Simulation summary

We ran PBE on GaN [P63mc] (on the lattice of NbN) and found that its average nearest-neighbour interatomic distance is 1.963 Å and its ⟨d$_{NN}$⟩ (Ga site, 4-fold coordination) is 2.054 Å.
When orthorhombic lanthanum tantalate (+3% shear strain between [100] and [010]) is calculated with r²SCAN, the average nearest-neighbour interatomic distance is 2.021 Å, the shortest La–neighbor distance in the first coordination shell is 2.382 Å and the longest La–neighbour distance in the first coordination sphere is 3.006 Å.
When Ca2 O6 Sn1 Zr1 [P4/mmm] (on the lattice of Pb2ZrSnO6) is calculated with PBE, the average nearest-neighbour interatomic distance is 2.229 Å and the ⟨d$_{NN}$⟩ (Ca site, 12-fold coordination) is 2.932 Å.
When Nb3ZrO8 [Cmmm] (+3.6% biaxial strain in the (010) plane, other dimensions held) is calculated with r²SCAN, the average nearest-neighbour interatomic distance is 2.206 Å, the shortest Zr–neighbor distance in the first coordination shell is 2.238 Å and the longest Zr–neighbour distance in the first coordination sphere is 2.258 Å.
When Al1 Ga2 Gd1 O6 [R3] (on the lattice of InGa2AlO6) is calculated with PBEsol, the average nearest-neighbour interatomic distance is 1.936 Å and the ⟨d$_{NN}$⟩ (Gd site, 6-fold coordination) is 2.306 Å.
When NbPtS2Se2 [P2/m] (on the lattice of VPtS2Se2) is calculated with PBE+D3(BJ), the average nearest-neighbour interatomic distance is 2.464 Å and the ⟨d$_{NN}$⟩ (Nb site, 6-fold coordination) is 2.494 Å.
We ran r²SCAN on Zn3 Zr1 [I4/mmm] (on the lattice of ZrAl3) and found that its average nearest-neighbour interatomic distance is 2.769 Å and its ⟨d$_{NN}$⟩ (Zn site, 12-fold coordination) is 2.907 Å.
When Al1 Ga4 In1 N6 [P3m1] (-3% uniaxial strain along [0001], other dimensions held) is calculated with PBEsol, the average nearest-neighbour interatomic distance is 1.918 Å, the shortest Al–neighbor distance in the first coordination shell is 1.863 Å and the longest Al–neighbour distance in the first coordination sphere is 1.930 Å.